Computed values

Task: estimate the r2SCAN-L result for TaNiCu2 (P4mm).
Answer: E_f 0.01 eV atom⁻¹

Task: estimate the DFT (LDA) result for Ga2ScN3 (Cmc21).
Answer: computed minimum direct energy gap 2.601 eV